According to r²SCAN, LiCuCdGeS4 [Pna21] has a ρ of 3.87 g/cm3, an energy above the convex hull of competing phases of 17 meV atom⁻¹ and an E_coh of 3.53 eV atom⁻¹.
At the r²SCAN level, LaPbGe [Cmcm] shows a net spin moment of 0.00 μB/atom.
At the r²SCAN level, Ti2CuAg [P4/nmm] shows a net spin moment of 0.00 μB/atom.
According to r²SCAN+rVV10, TlCrS2 [R-3m] (remark: the magnetic order is undecided) has a largest local moment of 2.82 μB, a saturation magnetisation μ_0M_s of 0.43 T and an E(lowest non-FM order) − E(FM) of 2 meV per magnetic atom. In experiments on TlCrS2 (phase not stated), the saturation moment per atom is 0.497 μB (powder, 3 K).